Calculated properties

formula; symmetry; system; functional; result; experimental value
tetragonal O3SnSr; I4/mcm; +2.25% [001] uniaxial strain; DFT (PBEsol); "lattice constant a 5.633 angstrom; c-axis length 8.440 angstrom; ρ 6.307 g/cm³; average nearest-neighbour interatomic distance 2.170 angstrom; shortest O–X distance (X in the first shell) 2.049 angstrom; largest O–ligand distance in the first coordination shell 2.110 angstrom"; unstrained O3SnSr (orthorhombic, Pnma): density 6.56 g/cm³ (powder, X-ray density)
Hf2N6Ti3V; Cm; +0.5% [001] uniaxial strain; DFT (PBEsol); "lattice constant a 13.29 angstrom; lattice parameter b 3.042 angstrom; c-axis length 6.107 angstrom; ρ 8.789 g/cm³; average nearest-neighbour interatomic distance 2.085 angstrom; shortest Hf–X distance (X in the first shell) 2.095 angstrom"; -
GaAl7As8; C2/m; -; DFT (PBEsol); "lattice constant a 11.90 angstrom; lattice parameter b 7.508 angstrom; c-axis length 6.513 angstrom; ρ 4.896 g/cm³; average nearest-neighbour interatomic distance 2.620 angstrom; conventional unit cell angle β 90.09 deg"; -
CrNSiTi; R3m; under biaxial strain of -1% in the (0001) plane; DFT (PBEsol); "lattice constant a 2.872 angstrom; c-axis length 18.86 angstrom; ρ 5.250 g/cm³; average nearest-neighbour interatomic distance 2.120 angstrom; shortest Cr–X distance (X in the first shell) 1.925 angstrom; largest Cr–ligand distance in the first coordination shell 1.925 angstrom"; -
Hf2NiRuSi2; R-3m; at 1.5 GPa; DFT-LDA; "lattice constant a 3.912 angstrom; c-axis length 22.33 angstrom; ρ 9.643 g/cm³; average nearest-neighbour interatomic distance 2.475 angstrom; shortest Ni–X distance (X in the first shell) 2.404 angstrom; largest Ni–ligand distance in the first coordination shell 2.547 angstrom"; -
2H-SnS2; P-3m1; -; PBE+D3(BJ); "lattice constant a 3.667 angstrom; c-axis length 5.800 angstrom; ρ 4.494 g/cm³; average nearest-neighbour interatomic distance 2.582 angstrom; shortest Sn–X distance (X in the first shell) 2.582 angstrom; largest Sn–ligand distance in the first coordination shell 2.582 angstrom"; a = 3.64 Å (hP3), density 4.47 g/cm³
Fe3Co3Pt2; Pmmm; -; DFT (PBEsol); "lattice constant a 3.613 angstrom; lattice parameter b 3.646 angstrom; c-axis length 7.343 angstrom; ρ 12.61 g/cm³; average nearest-neighbour interatomic distance 2.548 angstrom; shortest Pt–X distance (X in the first shell) 2.563 angstrom"; -
MgZnO2; P3m1; P3m1 order with 50% unlike pairs; DFT (PBE); "lattice constant a 3.300 angstrom; c-axis length 15.62 angstrom; ρ 4.114 g/cm³; average nearest-neighbour interatomic distance 1.996 angstrom"; -